(101) surface of α-cristobalite SiO2 bearing 2.4 trimethylsiloxy and 2.4 OH groups per square nanometer, surface Si atom (bonded to O and 2 C, and to O of the adsorbate; 1.2 Å below the adsorbate-free surface's top heavy atom) beside reacted O2 (turned into CH3O2 (with CH3 from the slab, on Si)), coverage 0.61 per nm² by HSE06 ΔSCF on r2SCAN+rVV10 geometries (remark: its lab check passed, but had no case like this; one of several forms of this termination; other products may be lower) => core-level Si 2p3/2 binding energy (from the vacuum level of the adsorbate-free surface, calibrated to one measured line) 106.68 eV, core-level Si 2p3/2 binding-energy shift (relative to the substrate's own line) -1.18 eV